| Formula | Symmetry | Theory | Result |
|---|---|---|---|
| orthorhombic Pt7InB2 | C222 | DFT (r2SCAN) | Pt 5d orbital occupancy per atom 8.9; occupied Pt 5d band center relative to the Fermi level -3.44 eV; In 5s orbital occupancy per atom 1.1; occupied In 5s band center relative to the Fermi level -6.78 eV; In 5p orbital occupancy per atom 2.1; occupied In 5p band center relative to the Fermi level -4.64 eV |
| monoclinic NaAg2PtBr8 | P2/m | r²SCAN+rVV10 | Ag 4d orbital occupancy per atom 9.8; occupied Ag 4d band center relative to the Fermi level -2.77 eV; Pt 5d orbital occupancy per atom 8.3; occupied Pt 5d band center relative to the Fermi level -4.12 eV; Br 4p orbital occupancy per atom 5.3; occupied Br 4p band center relative to the Fermi level -2.44 eV |